Task: estimate the r²SCAN result for Ni3Mn2Si (space group #194).
Answer: shear modulus of elasticity 104 GPa and tensile modulus 258 GPa